Compound; Space group; Theory; Optical birefringence; Index of refraction; lab value
PTO; P4₁22; HSE06, of the electrons alone, at long wavelengths; 0.025; 2.482; PbTiO3 (P4mm): refractive index = 2.668 (ceramic, at 633 nm)